Calculated properties

bare monoclinic HfO2(-111), reaction H2 → H* + H* (dissociative adsorption), 1.31 nm² cell by r2SCAN+rVV10 (remark: charges from the smooth valence density) => Bader partial charge q of the Hf reaction center in the transition state 2.62 e, Bader partial charge q of the O reaction center in the transition state -1.24 e
(100)-oriented HfF$_{4}$ surface, ligand transfer F* + AlH(CH3)2 → H* + AlF(CH3)2, which hands H to a top Hf atom (originally bonded to 6 F), 1.52 nm² surface cell by r2SCAN+rVV10 => q$_{Bader}$(Hf, reacting atom) at the TS 2.80 e, q$_{Bader}$(F, reacting atom) at the TS -0.86 e, q$_{Bader}$(Al, reacting atom) at the TS 2.40 e, q$_{Bader}$(H, reacting atom) at the TS -0.55 e